At the HISS level, AgAuZnCl4 (No. 82) (remark: doubtful: it includes the strain energy of another functional's geometry) shows an Ag2ZnCl4–Au2ZnCl4 mixing energy (I-4 endmembers as reference) of -1.768 meV atom⁻¹.